Computed values

* gas-phase DEA channel As(SiH3)3 + e⁻ → As(SiH3)2 + SiH3⁻: B2GP-PLYP-D3(BJ)//ωB97X-D3(BJ) (remark: not checked against measurements) 0 K thermochemical threshold energy 1.64 eV
* gas-phase dissociative electron attachment e⁻ + Zn(OiPr) → Zn + OiPr⁻: ωB97M-V//ωB97X-D3(BJ) (remark: not checked against measurements) 0 K thermochemical threshold energy -0.53 eV